Calculated properties

crystal, space group, system, functional, remark, result
amorphous gallium-zinc oxide (5:1 Ga:Zn), -, "Ga atom (neighbours O at 1.83, 1.86 and 1.88 Å; H at 1.56 Å; nearest metal Ga at 3.19 Å; 1.56 Å from the defect) at an O vacancy holding one H (charge +1; as H on metal; the missing O was bonded to 3 Ga; nearest metals Ga at 1.7 Å, Ga at 2.3 Å, Ga at 2.5 Å, Ga at 2.9 Å and Ga at 3.3 Å)", HSE06 on r²SCAN geometries, such values missed their lab check; a learned potential made the glass, nuclear quadrupole coupling constant C_Q of ⁷¹Ga -18.1 MHz; EFG tensor asymmetry 0.36
complex of Ti(CH3)I3 with In(CH3)2I formed when TiI4 and In(CH3)3 exchange ligands in the gas phase, -, multiplicity = 1, ωB97X-D3(BJ), -, Ti-I bond length (bond that breaks during the reaction) 2.77 angstrom; Mayer bond index of the Ti-I bond that the reaction cleaves 0.71; In-C bond length (bond that breaks during the reaction) 4.31 angstrom; Mayer bond index of the In-C bond that the reaction cleaves 0.00; Ti-C bond distance (bond that forms during the reaction) 2.01 angstrom; Mayer bond index of the Ti-C bond that the reaction creates 1.26
reaction NiCp(NO)* → Ni(Cp)* + NO* on Al/Ni-terminated NiAl(110) precovered with 22.4 Ni per nm², -, cell cross-section 0.94 nm^2, RPBE//rev-vdW-DF2, "the surface itself rearranges; the layer rearranges into a higher form than its reference, and a lower one may exist", ETS relative to the gas-phase reactant -1.77 eV
amorphous indium-gallium oxide (1:5 In:Ga), -, "O atom (bonded to 3 Ga; 2.21 Å from the defect) at an O vacancy with two H 3.9 and 4.1 Å away (charge 0; as two H on metals; the missing O was bonded to 3 Ga; the metals nearest to the vacant site are Ga at 2.1 Å, Ga at 2.1 Å, Ga at 2.8 Å, Ga at 2.9 Å and Ga at 2.9 Å)", LAK on r²SCAN geometries, such values missed their lab check; a learned potential made the glass; includes a lasting rearrangement of the glass, ¹⁷O C_Q -3.54 MHz
H3PO4-aided breaking of the Si-Si bond by H2O under aqueous conditions in silicon modeled as the cluster SiH2F-SiH3, -, "3 additional explicit water molecules, 1 M etchant, associative mechanism", r²SCAN-D4/SMD//B3LYP-D4, "this method missed its lab check; in ωB97M-V/SMD it lies below a neighboring minimum, so is no barrier from that side", "TS3 Gibbs energy vs. free reactants (2 H transfers, 25 °C) 73.6 kJ/mol"
HfSiO4, I41/amd, "Fe on Hf's site, charge +1, spin 7/2, about C1 symmetry, nucleus: O with 1 Si at 1.61 Å and 1 Hf at 2.20 Å, 2.43 Å from the atom with the most spin", PBEsol on HSE06 geometries, not a gapped ground state in this method, ¹⁷O isotropic hyperfine coupling constant -9.10 MHz; uniaxial hyperfine constant b of the oxygen-17 nucleus (A∥ = a + 2b) -6.73 MHz; electric quadrupole interaction constant eQV_zz/h of O-17 4.08 MHz; Voronoi atomic spin population ρ 0.389 electrons
"4H-polytype SiC, (0001) surface with bilayer steps, remaining dangling bonds terminated by H", -, "reaction H(g) + CH3* → CH4(g) (abstraction by a radical) at a surface C atom at a step's edge, H bonded to a neighbouring C, A = 2.62 nm² per cell", RPBE//r²SCAN+rVV10, not checked against measurements, "adsorption energy of the reactant before it reacts (negative values mean binding) 0.10 eV; ΔE_rxn from the separated reactants to the adsorbed products, prior to desorption -1.78 eV; desorption energy of the gaseous product -0.09 eV"
"dissociation of adsorbed Si3H8 into adsorbed SiH3SiHSiH3 and H on the Br-covered, Si-terminated NbSi2(10-12) surface (6.5 Br nm⁻²)", -, cell cross-section 1.53 nm^2, r²SCAN+rVV10//rev-vdW-DF2, "the same calculation in rev-vdW-DF2 missed its lab check on clean surfaces' barriers; the surface itself rearranges; the layer rearranges into a higher form than its reference, and a lower one may exist; the barrier may be far too high, as the top wasn't joined to the reactant; getting through the layer probably has a higher barrier; no saddle, as the path falls straight to the products", "Ea,app along the proposed path (gas-phase reactant as reference) 0.71 eV"
regular Si-O bond near the interface of the (100) face of orthorhombic Hf0.5Zr0.5O2 on amorphous SiO2, -, "0.6 Å into the amorphous SiO2 from interface 1, total charge 0, reaction: among the atoms of Si-O + NH3, a step that breaks Hf-O, Hf-O and N-H and forms Hf-O and O-H", RPBE, one path at one site in one model; not checked against measurements, reaction energy (negative = exothermic) 2.56 eV
IGZO, P2/m, "Rh at the Ga position, row-ordered Ga/Zn, charge state 0, S = 1, approximately Cs symmetry", DD-PBE0 on HSE06 geometries, -, total net spin on gallium atoms 0.01 electrons; total net spin on indium atoms 0.00 electrons; total net spin on oxygen atoms 0.48 electrons; total net spin on rhodium atoms 1.48 electrons; total net spin on zinc atoms 0.03 electrons
"amorphous mixed oxide of indium, gallium and zinc in the atomic proportions 4:2:3", -, "O atom (neighbours Ga at 1.87 Å (which has 4 O), Zn at 2.07 Å (5 O), In at 2.12 Å (6 O), In at 2.30 Å (6 O)), quenched, defect-free, sample ID 6, 1 eV broadening applied, energy calibrant: measured ZnO peak", r²SCAN with a full core hole, such values missed their lab check; a learned potential made the glass, "E_onset (O K-edge, σ = 0.25 Mb) 532.33 eV; O K-edge absorption centroid position in the 528–548 eV window 538.50 eV; location of the 1st of 4 maxima in the O K-edge absorption cross-section 534.3 eV; position of the 2nd of 4 oxygen K-edge absorption peaks 536.1 eV; hν at O K-edge XAS peak 3 of 4 538.0 eV; O K-edge XAS peak position (4th of 4 peaks) 545.3 eV"
titanium disilicide, Cmcm, I bound to the Ti vacancy, r²SCAN+rVV10 on rescaled r²SCAN geometries, "not checked against measurements; the lowest interstitial has a host atom off its site, which may take a high barrier to reach; the small cell strains the interstitial, raising its energy", base-10 logarithm of the number of vacancies per host atom needed to bind half of the iodine atoms at 100 °C -44.6; base-10 logarithm of the number of vacancies per host atom needed to bind half of the iodine atoms at 400 °C -24.9; base-10 logarithm of the number of vacancies per host atom needed to bind half of the iodine atoms at 800 °C -15.8
"amorphous mixed oxide of indium, gallium and zinc in the atomic proportions 1:4:1", -, "O atom (bonded to 1 In and 2 Ga; 3.07 Å from the defect) at interstitial H (charge -1; as H on metal; nearest metals In at 1.8 Å, In at 3.0 Å, Ga at 3.1 Å, Ga at 3.2 Å and Ga at 3.2 Å)", HSE06 on r²SCAN geometries, such values missed their lab check; a learned potential made the glass; usually not the lowest form at this charge; includes a lasting rearrangement of the glass, ¹⁷O C_Q 5.40 MHz
clean Ir(111) surface, -, "C atom (bonded to 3 H and C; C-C 1.49 Å; one of 4 alike) of intact adsorbed Ir(acac)3, at a coverage of 0.63/nm²", r²SCAN+rVV10, -, distance from C to its nearest bonded H neighbour 1.09 angstrom; distance from C to its farthest bonded H neighbor 1.10 angstrom; height h above the top non-H atom of the adsorbate-free slab 3.6 angstrom
reaction Ti(NH2)Cp2* + H* → Ti(NH2)(Cp)* + CpH* on N/Ti-terminated TiN(100), -, -, rev-vdW-DF2, this method puts whole depositions too far uphill, ΔE_rxn (species adsorbed separately) 0.25 eV
"amorphous mixed oxide of indium, gallium and zinc in the atomic proportions 5:1:3", -, "O atom (bonded to 3 In and 1 Zn; 3.35 Å from the defect) at an O vacancy (charge +2; the missing O was bonded to 2 In and 2 Zn; nearest metals In at 2.1 Å, Zn at 2.4 Å, In at 2.5 Å, Zn at 2.7 Å and Zn at 2.9 Å)", DFT (r2SCAN), "not checked against measurements; a learned potential made the glass; includes a lasting rearrangement of the glass; without the cell's charged background, about 0.2 eV higher per unit of positive charge; with the core hole its sign may differ", initial-state O 1s core-level binding energy shift relative to the O average in the defect-free film 0.30 eV; change in the atom's initial-state O 1s binding energy on introducing the defect 0.01 eV
solid Zn2(C7H14NS2)4 (C7H14NS2 has SMILES CCCCN(CC)C(=S)[S-]), -, "molecular crystal, space group Pbca, 4 formula units per primitive cell, an ordered model of a disordered crystal", rev-vdW-DF2, -, Zn-S bond length (avg.) 2.369 angstrom; nearest S–H distance between neighboring molecules 2.57 angstrom; nearest C–H distance between neighboring molecules 2.73 angstrom; shortest intermolecular d(H···H) 2.18 angstrom; nearest Zn–C distance between neighboring molecules 3.96 angstrom
"near-interfacial V_O in an amorphous La2O3/SiO2 bilayer, both layers amorphous", -, "a-La2O3 side, 4.1 Å from interface 1, site with 4 La nearest neighbors", HISS, one site in one model; a nearby site is lower; a lower state of another sort isn't counted; a lower structure may be missing; the same calculation in HSE06 missed its lab check, "E(+2/+1) − EV, with EV of amorphous La2O3 3.69 eV"
Pd_Al defect in the topmost plane of the Al-terminated (110) surface of Al3Ti, -, -, rev-vdW-DF2, -, Pd height above the topmost atoms of the clean surface -0.08 angstrom; displacement Δr of Pd from its nominal lattice site 0.08 angstrom; nearest Pd–Al separation 2.55 angstrom; nearest Pd–Ti separation 2.83 angstrom; net Bader charge of Pd -1.62 e; maximum relaxation distance of any host atom 0.08 angstrom
ScF3 (100) facet at its site of sixfold coordination, -, "reaction Sc(PMe3)2* + 3 F* → Sc vacancy + ScF3(PMe3)2(g) at a top Sc atom (originally bonded to 6 F), 1.62 nm^2 surface supercell", HSE06-D3(BJ)//r²SCAN+rVV10, not checked against measurements; a state may be metastable; includes a rearrangement of the surface; the vacancy's form may be peculiar to r2SCAN+rVV10, energy change on desorption of the etch product 3.89 eV
"hydroxylated bixbyite In2O3(111), with 3.4 bridging OH per nm²", -, "reaction O-SnMe3* + H2O → O-SnMe2(OH)* + CH4 (co-reactant's ligand exchange; following O-H* + SnMe4 → O-SnMe3* + CH4; the grafted Sn is bonded to one O of the surface), 1.78 nm² cell", transition-state theory on rev-vdW-DF2//r²SCAN+rVV10, r2SCAN+rVV10 missed its lab check on barriers; a higher saddle may lie on the way; the barrier may be largely the molecule's release from another site, "log10 k (s⁻¹) for barrier crossing from the adsorbed state, 400 °C -0.1"
"O/Mo(110) (2×1), θ = 0.5 ML, threefold-hollow adsorption", -, "one impact of a neutral 25 eV Kr atom, θi = 0°, aimed at a spot 0.1 Å from the highest-lying Mo atom, trajectory line 1.77 Å from O lying 1.1 Å above the top and 1.78 Å from O lying 1.1 Å above the top, T = 0 K, depth counted down from the host's highest atom, negative above it", r²SCAN molecular dynamics, "one trajectory, not a mean", distance from the impinging particle to its closest neighbor after 1.3 fs of simulation time 3.66 angstrom; distance from the impinging particle to its closest neighbor after 9.8 fs of simulation time 3.11 angstrom; distance from the impinging particle to its closest neighbor after 18.4 fs of simulation time 2.62 angstrom; distance from the impinging particle to its closest neighbor after 27.3 fs of simulation time 2.26 angstrom; distance from the impinging particle to its closest neighbor after 37.4 fs of simulation time 1.81 angstrom; distance from the impinging particle to its closest neighbor after 40 fs of simulation time 1.75 angstrom
"antimony-doped diamond (Fd-3m, 3.12% of C sites substituted, 5.5×10²¹ cm⁻³)", -, "periodically repeated neutral dopants, lattice constants fixed at the undoped r2SCAN values, no SOC", HSE06 on r²SCAN geometries, this method missed its lab check, calculated change in Eg with doping (host-like valence edge to host-like conduction edge) -0.671 eV
interstitial H near the interface of amorphous ZrO2 on amorphous Al2O3, -, "1.9 Å into the amorphous ZrO2 from interface 2, bonded to 1 O at charge +1, bonded to 2 Zr at charge -1, Fermi level at the VBM of amorphous ZrO2, against H2 molecules", HISS, "one site in one model; the H stays a proton, with its electrons on the stack's own atoms; not checked against measurements", "formation energy, charge state 0 0.71 eV"